Simulation summary

Task: estimate the GGA-PBEsol result for a neutral Al-on-In antisite (AlIn) (site 2 of 2) in rhombohedral ordered In0.5Ga0.25Al0.25P (R3m) (pure-element reservoirs, 32-atom supercell).
Answer: formation energy -0.8 eV

Q: What does GGA-PBE give for a neutral Ni-on-Zn antisite (NiZn) in rhombohedral La2NiZnO6 (R-3) (pure-element reservoirs, 40-atom supercell) (remark: doubtful: it includes the strain energy of another functional's geometry)?
A: The formation energy is 0.7 eV.